Computed values

Formula, Space group, Case, Functional, Remark, Result
tetragonal FeCu2I4, I-42m, -, DFT (LDA), -, cell volume per atom 27.4 Å³ per atom
orthorhombic ordered Mn2Ga0.5Al0.5, Cmmm, -1.2% (001) biaxial strain, hybrid DFT (HSE06), -, DOS within ~0.2 eV of EF 0.557 states/eV per atom; total energy per atom referenced to zero strain 4.914 meV per atom; mean in-plane stress σ∥ (positive = tensile) -5.994 GPa
In5P3Sb2, I-4m2, -, DFT-PBEsol, without LO-TO splitting, highest Γ-point phonon frequency 298 cm^-1
tetragonal Li2RbCsTe2, P4mm, -, SG4, without LO-TO splitting, highest Γ-point phonon frequency 319 cm^-1
triclinic PtGeSe2Te2, P-1, -, DFT (LDA), -, DOS within ~0.4 eV of EF 0.428 states/eV per atom
TaNb2Mo5, I4/mmm, "-1.5% biaxial strain in the (001) plane, other dimensions held", DFT-PBEsol, -, DOS within ~0.2 eV of EF 0.521 states/eV per atom; total energy per atom referenced to zero strain 13.44 meV per atom; mean in-plane stress σ∥ (positive = tensile) -9.278 GPa
HfZr2C2, R-3m, -, rVV10, -, calculated band gap Eg 0.00 eV
trigonal Al5GaP6, P3m1, -, DFT (r2SCAN), -, calculated minimum direct band gap 2.612 eV